Within PBEsol, a (11-20) surface slab of Au1 Ba1 Ga2 (~9 Å thick, indexed on the ordered crystal's axes, outermost Ga replaced by Al) is found to have a mean nearest-neighbour distance of 2.788 Å, a vertical distance between the top and bottom atoms of 7.035 Å and a nearest-neighbour distance from a substitution site to the rest of the slab of 2.582 Å. Within r2SCAN, Sn replacing In (Sn_{In}) in ordered PdIn0.5Ga0.5 in P4/mmm, no. 123 (1/8 substitution) is found to have an a-axis lattice constant of 3.096 Å, a lattice constant c of 6.718 Å, a mean distance between the dopant and its 14 nearest neighbours of 3.025 Å and a relative change in volume per atom of 0.626 %. Within HSE06, Fe2RuIr8 in C2/m (remark: not the ground state; doubtful: it includes the strain energy of another functional's geometry) is found to have a mixing energy relative to Fe3Ir8 and Ru3Ir8 in the C2/m structure of 10.96 meV atom⁻¹. Within PBEsol, a (110)-oriented surface of tin selenide (SnSe) in I4/mmm, no. 139 (9.1 Å slab) is found to have a surface energy per unit area of 0.3 J m⁻². Ga1 Ni1 Ta1 (11-20) in P-6m2, no. 187 (8.2 Å slab) was studied in PBEsol, where its work function equals 4.8 eV. Within r2SCAN, Se replacing O (Se_{O}) in Cu1 O1 S1 Sc1 in R-3m, no. 166 (1/8 substitution) is found to have an a-axis lattice constant of 3.828 Å, a lattice constant c of 28.92 Å, a mean distance between the dopant and its 4 nearest neighbours of 2.562 Å and a relative change in volume per atom of 6.928 %. Within GAM, Ba1 Co1 O2 (10-10) in P3121, no. 152 (16.4 Å slab) (remark: doubtful: it includes the strain energy of another functional's geometry) is found to have a surface energy per unit area of 0.6 J m⁻². ordered Ga0.5Al0.5As0.5Sb0.5 in R3m, no. 160 was studied in LDA (remark: doubtful: it includes the strain energy of another functional's geometry), where its formation energy from the elements equals -0.3 eV per atom. Within r2SCAN, Hf replacing Nb (Hf_{Nb}) in Nb1 W2 in Fd-3m, no. 227 (1/8 substitution) is found to have an a-axis lattice constant of 7.497 Å, a mean distance between the dopant and its 16 nearest neighbours of 3.144 Å and a relative change in volume per atom of 0.490 %. A neutral Si vacancy (site 1 of 3) in Ca2CoPt3Si4 in P-4m2 (30-atom cell, from the pure elements) was studied in r2SCAN, where its formation enthalpy equals 1.3 eV. Cu2 F8 Ti1 in P-3m1, no. 164 was studied in PBEsol, where its magnetic moment per atom equals 0.0 μB per atom. LaAg3Zn2 in P63/mmc was studied in HSE06, where its electronic density of states near the Fermi level (within about 0.4 eV) equals 0.422 states/eV per atom.